Computed values

[Cu(C₆H₁₈N₄)]⁺ cation in water, roughly tetrahedral, singlet, ligand bound by 4 amine N; ligand, in any protonation state: triethylenetetramine; ωB97M-V/SMD//B3LYP-D4 with no outer waters; minimum ligand amine N–Cu bond order (Wiberg) 0.07; greatest Cu–amino N bond order (Wiberg) to the ligand 0.20